monoclinic MoWVReS8 (space group Cm, #8) | r2SCAN+D3(BJ) | mean W–neighbor distance (6 nearest neighbors) 2.395 Å | mean Mo–neighbor distance (6 nearest neighbors) 2.398 Å
monoclinic MoWO4F4 (space group C2/m, #12) | r2SCAN+rVV10 | mean W–neighbor distance (6 nearest neighbors) 1.930 Å | mean Mo–neighbor distance (6 nearest neighbors) 1.917 Å
orthorhombic WSi3O8 (space group Immm, #71) | r²SCAN | mean W–neighbor distance (6 nearest neighbors) 1.973 Å
monoclinic Sn2ReWS6Se2 (space group Cm, #8) | r2SCAN+D3(BJ) | mean W–neighbor distance (6 nearest neighbors) 2.454 Å | mean Re–neighbor distance (6 nearest neighbors) 2.435 Å
monoclinic Sr2MoWO6 (space group C2/m, #12) | PBEsol | mean W–neighbor distance (6 nearest neighbors) 1.966 Å
TaW3N4 (space group C2) | r²SCAN | mean W–neighbor distance (6 nearest neighbors) 2.203 Å | mean Ta–neighbor distance (6 nearest neighbors) 2.190 Å
monoclinic MoWVSnS8 (space group Cm, #8) | r2SCAN+D3(BJ) | mean W–neighbor distance (6 nearest neighbors) 2.424 Å | mean Mo–neighbor distance (6 nearest neighbors) 2.432 Å